Calculated properties

Calculations on tetragonal Ga4Rh5W in No. 123 with r2SCAN yield an Im ε_inter at ħω = 3 eV of 16 and an Im ε_inter at ħω = 5 eV of 8.2.

Calculations on orthorhombic In6NbTi5 in No. 71 with r2SCAN yield a logarithmic derivative of the magnetic moment with respect to volume of 4.27 and a bulk modulus of elasticity of 98.9 GPa.

With r2SCAN, we obtain for orthorhombic Zn11Pr3 in No. 71 a Pr 5d contribution to N(E_F) in states per eV per Pr atom of 1.08 and a Zn 3d contribution to N(E_F) in states per eV per Zn atom of 0.009.

With r2SCAN, we obtain for tetragonal Ir4NiMo5 in No. 123 an absorptive part ε_2 of the interband dielectric function averaged from 800 to 2500 nm of 49.

With r2SCAN, we obtain for orthorhombic Th2BeBaN4 in No. 63 a number of electrons in occupied 2p states per N atom of 4.1 and a VBM-referenced center of mass of the occupied N 2p partial DOS of -1.64 eV.

With r2SCAN+rVV10, we obtain for the 121Sb Mössbauer spectrum of TiSbS3 in Pnma a Sb IS vs. InSb of -5.37 mm/s, a quadrupole coupling eQV_zz at the Sb site of 9.82 mm/s, a V_zz(Sb) of -22.4 ×10²¹ V/m² and an asymmetry parameter η of the Sb EFG tensor of 0.25.

Calculations on trigonal TaSnBiO6 in No. 163 with r2SCAN yield a number of electrons in occupied 5p states per Sn atom of 0.8, a VBM-referenced center of mass of the occupied Sn 5p partial DOS of -4.65 eV, a number of electrons in occupied 5d states per Ta atom of 2.3, a VBM-referenced center of mass of the occupied Ta 5d partial DOS of -4.37 eV, a number of electrons in occupied 2p states per O atom of 5.0 and a VBM-referenced center of mass of the occupied O 2p partial DOS of -3.08 eV.

With r2SCAN, we obtain for tetragonal NiV2B2 in No. 127 a V 3d contribution to N(E_F) in states per eV per V atom of 1.23, a Ni 3d contribution to N(E_F) in states per eV per Ni atom of 0.83 and a B 2p contribution to N(E_F) in states per eV per B atom of 0.096.

With r2SCAN with spin–orbit coupling, we obtain for CuBeP in P4/nmm a r2SCAN band gap with spin-orbit coupling of 0.76 eV.

Calculations on trigonal Ir2SrBa3O9 in No. 164 with r2SCAN yield a Ba 5d contribution to N(E_F) in states per eV per Ba atom of 0.028, a Sr 4d contribution to N(E_F) in states per eV per Sr atom of 0.023, an Ir 5d contribution to N(E_F) in states per eV per Ir atom of 0.62 and an O 2p contribution to N(E_F) in states per eV per O atom of 0.11.

Calculations on CsHgBeF6 in C2 with HSE06 yield a calculated band gap E_g of 1.99 eV.

With HSE06, we obtain for triclinic C9H8CuN4O3 in No. 2 a largest unsigned sphere-projected magnetic moment among copper sites of 0.72 μB.

With r2SCAN+rVV10, we obtain for triclinic C14H7N4O12Rb in No. 2 an elastic tensor component C45 of -0.6 GPa, an elastic tensor component C46 of -0.9 GPa and an elastic tensor component C56 of 1.5 GPa.

With r2SCAN, we obtain for triclinic Al2ZnCu8 in No. 2 a D(E_F) of 0.28 per eV per atom.

With r2SCAN, we obtain for orthorhombic Al3ZnLa2 in No. 69 a L* (CIELAB colour) of 78, an a* coordinate in CIELAB color space of 2, a CIELAB b* (+ yellow, − blue) of 2 and a CIELAB chroma C* of 2.

Calculations on triclinic MoP4O12 in No. 2 with r2SCAN+U yield a net magnetic moment μ of 0.00 μB/atom.